Computed values

With r2SCAN+rVV10, we obtain for Ti3V2CrN6 [C2/m] a DOS near E_F (about ±0.4 eV) of 0.456 states/eV per atom, a spin polarization near the Fermi level of 12.93 % and a max. atomic spin moment m_s of 2.350 Bohr magnetons.
With DFT-r2SCAN, we obtain for AlGaB3N5 [R3m] (at a pressure of 20 GPa) (remark: without LO-TO splitting) a highest phonon wavenumber at q = 0 (without LO–TO splitting) of 1302 cm^-1.